Simulation summary

r2SCAN+rVV10 predicts that the orthorhombic nickel chromium thorium nitride Ni<sub>2</sub>CrTh<sub>4</sub>N<sub>7</sub>(017) surface in #71 has a work function of 3.44 eV. r2SCAN+rVV10 gives the tetragonal In<sub>3</sub>Te<sub>2</sub>Se(112) surface in #139 a work function of 4.31 eV. r2SCAN gives the (101) surface of Ni5AlGe in P4/mmm a work function of 4.40 eV. r2SCAN predicts that the (40-1) surface of Ta3W5Mo4 in C2/m has a work function of 4.68 eV.